Computed values

With hybrid DFT (HSE06), we obtain for Be1 Te1 (Pm-3n) a calculated VBM–CBM gap of 2.4 eV. As measured, Be1 Te1 (F-43m) has a band gap of 2.8 eV (indirect).
With hybrid DFT (HSE06), we obtain for Ag1 O4 Re1 (C2/m) a calculated VBM–CBM gap of 4.2 eV.
With hybrid DFT (HSE06), we obtain for Ba2 Nb3 O10 Rb1 (Cmcm) a calculated VBM–CBM gap of 2.8 eV.
With hybrid DFT (HSE06), we obtain for F6 Hg1 Lu1 Rb1 (P-6) a calculated VBM–CBM gap of 5.2 eV.